Simulation summary

When WGe2 (I4/mmm) is calculated with optB88-vdW, the electronic density of states near the Fermi level (within about 0.4 eV) is 0.308 states/eV per atom. When a Ge-for-Si substitution (Ge(Si)) in Co2AlSi2 (P-3m1) (sublattice concentration 1/18) is calculated with DFT (r2SCAN), the electronic density of states near the Fermi level (within about 0.4 eV) is 0.325 states/eV per atom. We ran DFT (r2SCAN) on Ag4Cu2Al7In (Cm) (pair in the middle configuration) and found that its electronic density of states near the Fermi level (within about 0.4 eV) is 0.323 states/eV per atom and its pair binding energy (negative = bound) is 0.066 eV. When a neutral vacant Ni site (Va(Ni)) (next to 8 Ni and 4 Sb) in CoNi6Sb (P4/mmm) (supercell size: 32 atoms) is calculated with DFT (r2SCAN), the electronic density of states near the Fermi level (within about 0.4 eV) is 0.884 states/eV per atom, the spin polarisation near the Fermi level is -58.73 %, the total spin magnetic moment of the cell is 19.61 μ_B and the max. atomic spin moment ms is 2.070 μ_B. When a neutral vacant Hf site (Va(Hf)) in Hf4Mn (I4/m) (supercell size: 25 atoms) is calculated with DFT (r2SCAN), the electronic density of states near the Fermi level (within about 0.4 eV) is 0.864 states/eV per atom. We ran rVV10 on neutral H at an interstitial site (H(i)) in TaIr (P4/mmm) (supercell size: 32 atoms) and found that its electronic density of states near the Fermi level (within about 0.4 eV) is 0.710 states/eV per atom. When a Tl-for-Sn substitution (Tl(Sn)) in α-SnO (5% Tl substitution) is calculated with hybrid DFT (HSE06), the electronic density of states near the Fermi level (within about 0.4 eV) is 0.062 states/eV per atom. When a Cd-for-Al substitution (Cd(Al)) (next to 3 Ga, 2 Ge and 5 W) in W3GaAl3Ge2 (C2) (sublattice concentration 1/9) is calculated with N12, the electronic density of states near the Fermi level (within about 0.4 eV) is 0.326 states/eV per atom. We ran DFT (PBEsol) on a B-for-N substitution (B(N)) (site 4 of 8) in Ti2Mo5CrN8 (P3m1) (3.12% B substitution) and found that its electronic density of states near the Fermi level (within about 0.4 eV) is 0.496 states/eV per atom, its total spin magnetic moment of the cell is 0.000 μ_B and its max. atomic spin moment ms is 0.000 μ_B. We ran DFT (r2SCAN) on an Al-for-In substitution (Al(In)) in ZrIr2In (I4/mmm) (sublattice concentration 1/8) and found that its electronic density of states near the Fermi level (within about 0.4 eV) is 0.234 states/eV per atom. When La7Pt28Al19Sn2 (P-1) (pair in the middle configuration) is calculated with DFT (r2SCAN), the electronic density of states near the Fermi level (within about 0.4 eV) is 0.275 states/eV per atom and the pair binding energy (negative = bound) is -0.044 eV. When a Mg-for-Sr substitution (Mg(Sr)) in BaSrRhGe (R3m) (sublattice concentration 1/7) is calculated with rev-vdW-DF2, the electronic density of states near the Fermi level (within about 0.4 eV) is 0.876 states/eV per atom.